{"compound": "rhombohedral Al2PAs", "space_group": "R3m", "method": "WC", "hole mass (harmonic mean over directions) [m_e]": 0.273}
{"compound": "Ag3Bi2SbS6", "space_group": "P-3m1", "method": "r2SCAN+D3(BJ)", "hole mass (harmonic mean over directions) [m_e]": 0.287}